Compound; Space group; System; Theory; Remark; Atomic spin population (Voronoi partitioning) [electrons]
4H-SiC; P63mc; Mg on Si's site next to interstitial O, 4H polytype, charge -1, spin 1/2, on the quasi-cubic site of Si, about Cs symmetry, nucleus: C with 4 Si at 1.86 to 1.90 Å, 2.83 Å from the atom with the most spin, mean of 2 alike; r2SCAN on HSE06 geometries; -; 0.038
baddeleyite-type hafnium(IV) oxide; -; defect pair of Al substituting for Hf and interstitial Cu, charge -1, spin 1/2, about C1 symmetry, nucleus: O with 1 Al at 1.89 Å, 1 Cu at 1.95 Å and 2 Hf at 2.12 to 2.16 Å, 1.95 Å from the atom with the most spin; r2SCAN on HSE06 geometries; this charge is never the stable one; 0.066